First-principles data

compound	space group	system	functional	remark	result
bixbyite In2O3	-	Ge–F complex (Ge_In–F_i), q = +1, S = 1/2, 6-fold coordinated In site with a mean O–In distance of 2.18 Å, approximate C1 symmetry	PBEsol on HSE06 geometries	a lower, rearranged state exists	integrated spin density summed over all F sites 0.07 electrons; integrated spin density summed over all Ge sites -0.01 electrons; integrated spin density summed over all In sites -0.01 electrons; integrated spin density summed over all O sites 0.95 electrons
monoclinic HfO2	P21/c, No. 14	F–F complex (F_O–F_O), charge state -1, total spin 1/2, O sites with CN = 3 (avg. O–Hf 2.08 Å) and CN = 3 (avg. 2.08 Å), point group ≈ C1	DD-PBE0 on HSE06 geometries	-	integrated spin density summed over all F sites 0.03 electrons; integrated spin density summed over all Hf sites 0.66 electrons; integrated spin density summed over all O sites 0.32 electrons
GaN	-	F–vacancy complex (F_N–V_Ga), defect charge 0, electron spin 1/2, point symmetry ~C1	PBEsol on HSE06 geometries	-	integrated spin density summed over all F sites 0.00 electrons; integrated spin density summed over all Ga sites 0.01 electrons; integrated spin density summed over all N sites 0.99 electrons
alpha-quartz SiO2	-	F–H complex (F_i–H_i), defect charge -1, electron spin 1/2, point symmetry ~C1	DD-PBE0 on HSE06 geometries	this charge is never the stable one	integrated spin density summed over all F sites 0.01 electrons; integrated spin density summed over all H sites 0.83 electrons; integrated spin density summed over all O sites 0.16 electrons; integrated spin density summed over all Si sites 0.00 electrons
monoclinic InGaZnO4	P2/m, No. 10	F–N complex (F_O–N_O), Ga and Zn ordered in rows, charge +1, spin 1/2, on the O site with 2 Ga and 2 Zn at a mean 2.03 Å and the O site with 3 In and 1 Zn at a mean 2.12 Å, about Cs symmetry	r²SCAN on HSE06 geometries	-	integrated spin density summed over all F sites 0.01 electrons; integrated spin density summed over all Ga sites -0.02 electrons; integrated spin density summed over all In sites 0.00 electrons; integrated spin density summed over all N sites 0.83 electrons; integrated spin density summed over all O sites 0.15 electrons; integrated spin density summed over all Zn sites 0.03 electrons
rutile GeO2	P42/mnm, No. 136	F–vacancy complex (F_O–V_Ge), -2 charge state, S = 1/2, symmetry close to Cs	DFT-HSE06	-	integrated spin density summed over all F sites 0.00 electrons; integrated spin density summed over all Ge sites -0.02 electrons; integrated spin density summed over all O sites 1.02 electrons